Calculations on the gas-phase dissociative electron attachment e⁻ + InMeF(dmp) → InMe(dmp)⁻ + F (dmp: 3-dimethylaminopropyl) with PBE0-D3(BJ)//ωB97X-D3(BJ) (remark: not checked against measurements) yield a thermochemical threshold energy at 0 K of 4.52 eV.